transition-state theory on r2SCAN+rVV10 predicts that the reaction N-H* + RuCpEt(CO)2 → N-RuEt(CO)2* + CpH (RuCpEt(CO)2 = dicarbonyl(cyclopentadienyl)(ethyl)ruthenium) at a full inhibitor layer of acetylacetone (enol) (bound by Hacac + NH2* → C5H7O2* + NH3; 3.4 per nm²) on amorphous Si3N4 with 4.3 NH2 and 4.3 NH per nm² (1.16 nm² cell, gas at 10 Pa) (remark: not checked against measurements; from a constrained structure, not a true saddle; its edge-sharing tetrahedra may be unusually reactive; one patch of a glass that a learned potential made; the final products' energy is unknown; the slab has a lower form; with estimated vibrations) has a log₁₀ of the net reaction rate per surface site (s⁻¹) at 150 °C, side reactions ignored of -60.1, a log₁₀ of the net reaction rate per surface site (s⁻¹) at 250 °C, side reactions ignored of -49.0 and a log₁₀ of the net reaction rate per surface site (s⁻¹) at 350 °C, side reactions ignored of -41.4.

transition-state theory on rev-vdW-DF2//r2SCAN+rVV10 gives the reaction Ru(PhEt)(Et-chd) → Ru(Et-chd)* + PhEt* (Ru(PhEt)(Et-chd) = (1-ethyl-1,4-cyclohexadiene)(ethylbenzene)ruthenium) on bare Pt(111) (1.07 nm² cell, gas at 10 Pa) (remark: this method missed its lab check on sticking probabilities; a higher saddle may lie on the way; an upper limit; crowded by its periodic images; its electronic state is in doubt; no saddle was found; the adsorbed molecule has a nearly broken bond) a log₁₀ of the net reaction rate per surface site (s⁻¹) at 150 °C, side reactions ignored of 4.2, a log₁₀ of the net reaction rate per surface site (s⁻¹) at 250 °C, side reactions ignored of 4.1, a log₁₀ of the net reaction rate per surface site (s⁻¹) at 350 °C, side reactions ignored of 4.1 and a log₁₀ of the net reaction rate per surface site (s⁻¹) at 450 °C, side reactions ignored of 4.0.

transition-state theory on r2SCAN+rVV10 gives the reaction C3H9Si* + H2 → C3H10Si + H* at a full inhibitor layer of chlorotrimethylsilane (bound by SiMe3Cl + H* → SiC3H9* + HCl; 2.7 per nm²) on OH-terminated amorphous Al2O3 (7.2 OH nm⁻²) (10 Pa gas pressure, 1.11 nm² cell) (remark: this method missed its lab check on layers' densities and losses; one patch of a glass that a learned potential made; the slab has a lower form; with estimated vibrations) a log₁₀ of the net reaction rate per surface site (s⁻¹) at 150 °C, side reactions ignored of -25.4, a log₁₀ of the net reaction rate per surface site (s⁻¹) at 250 °C, side reactions ignored of -20.1, a log₁₀ of the net reaction rate per surface site (s⁻¹) at 350 °C, side reactions ignored of -16.5 and a log₁₀ of the net reaction rate per surface site (s⁻¹) at 450 °C, side reactions ignored of -13.9.

transition-state theory on r2SCAN+rVV10 predicts that the reaction HfCpCl3 → C5H4Cl3Hf* + H* (by C-H scission; HfCpCl3 = trichloro(cyclopentadienyl)hafnium) at a full inhibitor layer of acetic acid (bound by AcOH → C2H3O2* + ½ H2; 7.6 per nm²) on clean Ru(0001) surface (10 Pa gas pressure, 1.57 nm² cell) (remark: not checked against measurements; a surface atom is drawn up, over an unknown barrier; from a constrained structure, not a true saddle; the final products' energy is unknown; the inhibitors move aside, over an unknown barrier; with estimated vibrations) has a log₁₀ of the net reaction rate per surface site (s⁻¹) at 150 °C, side reactions ignored of -73.2, a log₁₀ of the net reaction rate per surface site (s⁻¹) at 250 °C, side reactions ignored of -59.6 and a log₁₀ of the net reaction rate per surface site (s⁻¹) at 350 °C, side reactions ignored of -50.3.

transition-state theory on r2SCAN+rVV10 gives the reaction O-H* + MoOCl4 → O-MoOCl3* + HCl on hydroxylated α-cristobalite SiO2(101) (4.9 single silanols/nm²) (10 Pa gas pressure, 1.63 nm² cell) (remark: this method missed its lab check on sticking probabilities; a lower path may exist) a log₁₀ of the net reaction rate per surface site (s⁻¹) at 150 °C, side reactions ignored of 1.9, a log₁₀ of the net reaction rate per surface site (s⁻¹) at 250 °C, side reactions ignored of 1.4, a log₁₀ of the net reaction rate per surface site (s⁻¹) at 350 °C, side reactions ignored of 1.1 and a log₁₀ of the net reaction rate per surface site (s⁻¹) at 450 °C, side reactions ignored of 1.0.

transition-state theory on rev-vdW-DF2//r2SCAN+rVV10 predicts that the reaction [C5H4N]* + MoF6 → F* + [C5H4N]MoF5* at a full inhibitor layer of pyridine (bound by pyridine → C5H4N* + ½ H2; 4.7 per nm²) on bare W(110) (1.48 nm² cell, gas at 10 Pa) (remark: not checked against measurements; each molecule is taken to wait as the bound ion; no saddle was found; the adsorbed precursor is ionized, so this holds only at about one per cell; the product can fall back, so it assumes a further step that takes 1 s; the products lie above the transition state; with estimated vibrations) has a log₁₀ of the net reaction rate per surface site (s⁻¹) at 250 °C, side reactions ignored of -12.6, a log₁₀ of the net reaction rate per surface site (s⁻¹) at 400 °C, side reactions ignored of -10.1 and a log₁₀ of the net reaction rate per surface site (s⁻¹) at 550 °C, side reactions ignored of -9.7.

transition-state theory on HSE06-D3(BJ)//r2SCAN+rVV10 predicts that the reaction O-H* + Ru(EtCp)2 → O-Ru(EtCp)* + EtCpH (Ru(EtCp)2 = bis(ethylcyclopentadienyl)ruthenium) at a full inhibitor layer of butanethiol (bound by BuSH + OH* → C4H9S* + H2O; 3.3 per nm²), less one molecule per cell, on OH-terminated amorphous HfO2 (6.7 OH nm⁻²) (10 Pa gas pressure, 1.19 nm² cell) (remark: not checked against measurements; a lower path may exist; one patch of a glass that a learned potential made; the product can fall back, so it assumes a further step that takes 1 s; with estimated vibrations) has a log₁₀ of the net reaction rate per surface site (s⁻¹) at 150 °C, side reactions ignored of -19.9, a log₁₀ of the net reaction rate per surface site (s⁻¹) at 250 °C, side reactions ignored of -15.5 and a log₁₀ of the net reaction rate per surface site (s⁻¹) at 350 °C, side reactions ignored of -12.9.

transition-state theory on r2SCAN+rVV10 gives the reaction [C5H14NSi]* + InMe3 → Me* + [C5H14NSi]InMe2* (InMe3 = trimethylindium) at a full inhibitor layer of (dimethylamino)trimethylsilane (bound by SiMe3(NMe2) → SiC5H14N* + ½ H2; 2.0 per nm²) on bare Mo(110) (1.54 nm² cell, gas at 10 Pa) (remark: not checked against measurements; from a constrained structure, not a true saddle; the product can fall back, so it assumes a further step that takes 1 s; with estimated vibrations) a log₁₀ of the net reaction rate per surface site (s⁻¹) at 150 °C, side reactions ignored of -16.2, a log₁₀ of the net reaction rate per surface site (s⁻¹) at 250 °C, side reactions ignored of -15.9 and a log₁₀ of the net reaction rate per surface site (s⁻¹) at 350 °C, side reactions ignored of -15.7.

transition-state theory on r2SCAN+rVV10 gives the reaction HfCp(NMe2)3 → C11H22HfN3* + H* (by C-H scission; HfCp(NMe2)3 = (cyclopentadienyl)tris(dimethylamido)hafnium) at a full inhibitor layer of 1,3-dimethylimidazol-2-ylidene (bound by IMe → C5H7N2* + ½ H2; 3.4 per nm²), less one molecule per cell, on bare Cu(111) (1.48 nm² cell, gas at 10 Pa) (remark: not checked against measurements; a higher saddle may lie on the way; a product has no bond to the surface, and might desorb; an unconfirmed saddle; assumes that the H is carried off; the inhibitors move aside, over an unknown barrier; with estimated vibrations) a log₁₀ of the net reaction rate per surface site (s⁻¹) at 150 °C, side reactions ignored of -9.6, a log₁₀ of the net reaction rate per surface site (s⁻¹) at 250 °C, side reactions ignored of -8.2 and a log₁₀ of the net reaction rate per surface site (s⁻¹) at 350 °C, side reactions ignored of -7.3.

transition-state theory on rev-vdW-DF2//r2SCAN+rVV10 gives the reaction O-H* + Ru(EtCp)2 → O-Ru(EtCp)* + EtCpH (Ru(EtCp)2 = bis(ethylcyclopentadienyl)ruthenium) at a full inhibitor layer of trimethoxy(propyl)silane (bound by Si(nPr)(OMe)3 + H* → SiC5H13O2* + CH4O; 2.0 per nm²), less one molecule per cell, on OH-terminated amorphous TiO2 (4.1 OH nm⁻²) (10 Pa gas pressure, 1.46 nm² cell) (remark: not checked against measurements; one patch of a glass that a learned potential made; the product can fall back, so it assumes a further step that takes 1 s; with estimated vibrations) a log₁₀ of the net reaction rate per surface site (s⁻¹) at 150 °C, side reactions ignored of -14.5, a log₁₀ of the net reaction rate per surface site (s⁻¹) at 250 °C, side reactions ignored of -12.3 and a log₁₀ of the net reaction rate per surface site (s⁻¹) at 350 °C, side reactions ignored of -9.8.

transition-state theory on r2SCAN+rVV10 gives the reaction [C2H5S]* + Ru(tmm)(CO)3 → [C2H5S]Ru(tmm)(CO)2* + CO (Ru(tmm)(CO)3 = tricarbonyl(trimethylenemethane)ruthenium) at a full inhibitor layer of ethanethiol (bound by EtSH → C2H5S* + ½ H2; 5.0 per nm²) on clean TiN(100) (10 Pa gas pressure, 1.78 nm² cell) (remark: not checked against measurements; an unconfirmed saddle; its electronic state is in doubt; other bonds change too; with estimated vibrations) a log₁₀ of the net reaction rate per surface site (s⁻¹) at 150 °C, side reactions ignored of -22.6, a log₁₀ of the net reaction rate per surface site (s⁻¹) at 250 °C, side reactions ignored of -18.8 and a log₁₀ of the net reaction rate per surface site (s⁻¹) at 350 °C, side reactions ignored of -16.1.

transition-state theory on rev-vdW-DF2//r2SCAN+rVV10 gives the reaction Ru(tmm)(CO)3 → Ru(tmm)(CO)2* + CO (Ru(tmm)(CO)3 = tricarbonyl(trimethylenemethane)ruthenium) at a full inhibitor layer of (dimethylamino)trimethylsilane (bound by SiMe3(NMe2) + H* → SiC3H9* + C2H7N; 2.7 per nm²), less one molecule per cell, on native oxide of tungsten, modeled as amorphous WO3 with 4.1 OH per nm² (10 Pa gas pressure, 1.46 nm² cell) (remark: not checked against measurements; an unconfirmed saddle; one patch of a glass that a learned potential made; with estimated vibrations) a log₁₀ of the net reaction rate per surface site (s⁻¹) at 150 °C, side reactions ignored of -13.5, a log₁₀ of the net reaction rate per surface site (s⁻¹) at 250 °C, side reactions ignored of -10.9 and a log₁₀ of the net reaction rate per surface site (s⁻¹) at 350 °C, side reactions ignored of -9.1.

transition-state theory on HSE06-D3(BJ)//r2SCAN+rVV10 predicts that the reaction O-H* + Ru(tmm)(CO)3 → O-Ru(CO)3(tmm·H)* (Ru(tmm)(CO)3 = tricarbonyl(trimethylenemethane)ruthenium) at a full inhibitor layer of aniline (bound by aniline + OH* → C6H6N* + H2O; 2.3 per nm²) on hydroxylated monoclinic ZrO2 (-111) surface with a bridging OH density of 4.5 nm⁻² (10 Pa gas pressure, 1.33 nm² cell) (remark: not checked against measurements; from a constrained structure, not a true saddle; the product can fall back, so it assumes a further step that takes 1 s; the true top may be higher; with estimated vibrations) has a log₁₀ of the net reaction rate per surface site (s⁻¹) at 150 °C, side reactions ignored of -14.7, a log₁₀ of the net reaction rate per surface site (s⁻¹) at 250 °C, side reactions ignored of -14.4 and a log₁₀ of the net reaction rate per surface site (s⁻¹) at 350 °C, side reactions ignored of -14.3.